Crystal	Symmetry	System	Theory	Remark	Surface energy [J m-2]
In2NAs	#26	(110)-oriented surface, 10.1 Å thick film	GGA-PBEsol	-	0.53
SnAgCl3	#148	(0001)-oriented surface, 12.0 Å thick film	r²SCAN	-	0.02
NiPd2	#12	(001)-oriented surface, 11.6 Å thick film	MEAM (force field)	-	1.51
zirconium titanate	#113	(100)-oriented surface, 7.1 Å thick film	HSE06	doubtful: it includes the strain energy of another functional's geometry	1.01
IrCaB	#12	(100)-oriented surface, 7.0 Å thick film	HSE06	doubtful: it includes the strain energy of another functional's geometry	1.96
MAX-phase GaTi2C	-	(10-10)-oriented surface, 5.3 Å thick film	HSEsol	doubtful: it includes the strain energy of another functional's geometry	2.87
GaAlBi2	I-42d	(110) surface, 9.0 Å film	MS-B86bl	doubtful: it includes the strain energy of another functional's geometry	0.36
In3PdSc4	#123	(110)-oriented surface, 11.6 Å thick film	HSE06	doubtful: it includes the strain energy of another functional's geometry	1.09